Computed values

formula, system, functional, remark, "Bader charge Q_B (reacting C, TS) [e]", "Bader charge Q_B (reacting Si, TS) [e]", "Bader charge Q_B (reacting O, TS) [e]", "Bader charge Q_B (reacting H, TS) [e]"
hydroxylated (101) face of α-cristobalite (SiO2) bearing 4.9 Q³ silanols per nm², "etch step (*CH2)SiF3 + H2O(g) → *CH3 + SiF3(OH)(g) (H2O breaking the last Si-C back bond), simulation cell of 1.63 nm²", r²SCAN+rVV10, charges from the smooth valence density, -1.37, 3.22, -1.39, 0.48